GGA-PBEsol run on NbTiC2 in R-3m finished: ρ(300 K) = 16.5 uOhm cm
GGA-PBEsol run on TiAg2MgS4 in I-42m (remark: without LO-TO splitting) finished: highest-frequency Γ mode without LO–TO splitting = 406 cm⁻¹
r²SCAN run on Ga3In2P2As3 in Imm2 (remark: without LO-TO splitting) finished: highest-frequency Γ mode without LO–TO splitting = 349 cm⁻¹
HSE run on ZnBa2Te2F2 in P-4m2, shear strain of +2.25% between the [001] and [100] directions finished: theoretical band gap E_g = 2.40 eV
DFT-LDA run on Li2HfZnIn2 in I4mm finished: E_f = -0.27 eV atom⁻¹
HSE run on In4PTe3 in Pm-3m finished: theoretical band gap E_g = 0.00 eV
AM05 run on Rb2GeAs2 in Ibam finished: electron effective mass m* = 0.17 m_0
DFT-LDA run on SnPtSeS2 in C2/m finished: orientationally averaged effective hole mass (harmonic average) = 0.902 m_0
PET-OMAD-S+D3(BJ) (machine-learned potential) run on Mo2W2Se7S in Cm finished: largest normal-mode wavenumber at the simulation cell's Brillouin-zone center = 410.4 cm⁻¹, ΔH_mix relative to MoWSe4 (P-6m2) and MoWS4 (P-6m2) = 5.345 meV per atom
GGA-PBEsol run on Al2Te2S in P1 finished: Hill shear modulus = 18.63 GPa, Young's modulus (Voigt–Reuss–Hill average) = 46.68 GPa, largest normal-mode wavenumber at the simulation cell's Brillouin-zone center = 378.5 cm⁻¹, ΔH_mix relative to Al2Te3 (Cc) and Al2S3 (Cc) = 36.45 meV per atom, Poisson's ratio ν_H in the Hill approximation = 0.253, longitudinal acoustic velocity (polycrystalline average) = 3.693 km/s
HSE06+D3(BJ) run on AlGaLa2 in R3m finished: compression modulus = 42 GPa
GGA-PBEsol run on Al4Ir5Hf in P4/mmm finished: E_f = -0.94 eV atom⁻¹
rVV10 run on bismuthinite (Bi2S3) in Pnma, +3.6% shear strain between [010] and [100] finished: wavenumber of the lowest-lying optical phonon at the Brillouin zone centre (negative if imaginary) = 16.25 cm⁻¹
r2SCAN+D3(BJ) run on AlAsSiS in P3m1 (remark: without LO-TO splitting) finished: highest-frequency Γ mode without LO–TO splitting = 513 cm⁻¹
rev-vdW-DF2 run on Pd3ScMg2 in P4/mmm, ε_[110] = +3%, uniaxial finished: DOS near E_F (about ±0.2 eV) = 0.448 states/eV per atom, uniaxial stress (tension positive) = 3.330 GPa
PET-OMat-S (machine-learned potential) run on Ni2CuAg5 in P2/m finished: E_f = 0.18 eV atom⁻¹
DFT-LDA run on wurtzite beryllium monosulfide finished: average volume per atom = 13.9 Å³ per atom
r²SCAN run on Be2AsN3 in Cmc2_1 finished: orientationally averaged effective hole mass (harmonic average) = 0.665 m_0, Hill shear modulus = 162.8 GPa, Young's modulus (Voigt–Reuss–Hill average) = 385.1 GPa, Poisson's ratio ν_H in the Hill approximation = 0.183, longitudinal acoustic velocity (polycrystalline average) = 9.843 km/s
HSE run on AlInSTe in Pm, +1% isotropic strain within the (001) plane finished: theoretical direct band gap = 1.944 eV
r2SCAN+D3(BJ)-ATM run on KHI2 in I4/mcm (remark: doubtful: it includes the strain energy of another functional's geometry) finished: E_f = -1.04 eV atom⁻¹
r2SCAN+D3(BJ) run on Ti2S3Te in P3m1 (remark: without LO-TO splitting) finished: highest-frequency Γ mode without LO–TO splitting = 385 cm⁻¹
RS-DDH run on B4 magnesium selenide, +2.4% isotropic strain within the (10-10) plane finished: theoretical band gap E_g = 3.88 eV [measured: unstrained MgSe (zinc blende, F-43m): band gap = 4.05 eV (300 K)]
r²SCAN run on Sc2SrSe4 in Fd-3m, using the SrLu2Se4 cell parameters finished: low-frequency dielectric constant = 20.9
r2SCAN+D3(BJ) run on TaLuSe4 in P2/c finished: electron effective mass m* = 1.24 m_0